Computed values

Within DFT-r2SCAN, Ni$_2$GaSi$_3$ (C222$_1$) is found to have an interband ε2 (0.5 eV) of 16, an interband ε2 (0.75 eV) of 30, an interband ε2 (1 eV) of 32, an interband ε2 (1.25 eV) of 24, an interband ε2 (1.5 eV) of 19 and an interband ε2 (2 eV) of 18. URh5Zn2 (I4/mmm, No. 139) was studied in DFT-r2SCAN, where its interband ε2 (3 eV) equals 26 and its interband ε2 (5 eV) equals 10. MnCo$_3$Ga$_4$ (P4/mmm) was studied in DFT-r2SCAN, where its plasma frequency equals 4.08 eV, its rms Fermi velocity equals 4.64 ×10⁵ m/s, its resistivity times mean free path equals 14.5 ×10⁻¹⁶ Ω m², its lowest plasma frequency equals 2.96 eV, its highest plasma frequency equals 4.54 eV and its resistivity times mean free path along best axis equals 11.6 ×10⁻¹⁶ Ω m². La4Al3Sn (Pmm2) was studied in DFT-r2SCAN, where its shear modulus equals 27.9 GPa, its Young's modulus equals 70.6 GPa, its Poisson ratio equals 0.27, its density equals 5.12 g/cm³, its hydrostatic bulk modulus equals 50.2 GPa and its universal anisotropy index equals 0.95. Y$_2$Bi$_2$O$_7$ (P2$_1$) was studied in DFT-r2SCAN, where its elastic constant (C11) equals 162 GPa, its elastic constant (C12) equals 68.7 GPa, its elastic constant (C13) equals 76.3 GPa, its elastic constant (C22) equals 184 GPa, its elastic constant (C23) equals 80.3 GPa and its elastic constant (C33) equals 181 GPa. Within r2SCAN+U, ramsdellite MnO$_2$ (Pnma) is found to have an electron density of states mass of 3.9 m_e, an effective density of conduction states at 300 K of 1.9e+20 per cm³, a distance to the next conduction band of its spin of 0.35 eV, a hole mass of 3.7 m_e, a hole density of states mass of 3.4 m_e and an effective density of valence states at 300 K of 1.6e+20 per cm³. Within DFT-r2SCAN, La$_6$Ru$_2$Ag (C2/m) is found to have a unscreened plasma energy of free electrons of 2.41 eV, a least unscreened plasma energy over polarisations of 2.16 eV, a lowest plasmon of 12.21 eV, a sunlight absorbed by an opaque piece of 41 %, a daylight through a 10 nm film of 20 % and a width of hyperbolic range of 0.00 eV. PtVO$_4$ (I4$_1$md) was studied in DFT-r2SCAN, where its elastic constant (C11) equals 496 GPa, its elastic constant (C12) equals 45.3 GPa, its elastic constant (C13) equals 200 GPa, its elastic constant (C33) equals 514 GPa, its elastic constant (C44) equals 120 GPa and its elastic constant (C66) equals 34.8 GPa.